## Ge2VSbTe5 (space group P3m1), +1.6% biaxial strain in the (0001) plane, other dimensions held
rev-vdW-DF2 results
net magnetic moment: 0.23 μB/atom

## LiNiO2 (space group P4/mmm)
SevenNet-0 (machine-learned potential) results
shear modulus (Hill average): 62.36 GPa
Young's modulus (Hill average): 163.6 GPa
elastic constant C11: 204.3 GPa
elastic constant C12: 106.5 GPa
elastic constant C13: 86.73 GPa
elastic constant C33: 358.0 GPa

## NbMoO5 (space group Amm2), at 8 GPa
DFT (PBE) results
longest distance from O to its first shell of neighbours: 2.072 Å
change in volume: -4.021 %

## ordered AlAs0.5Sb0.5 (space group P-4m2), +2% uniaxial strain along [110]
GW (G0W0 from PBE) results
computed smallest direct gap: 1.127 eV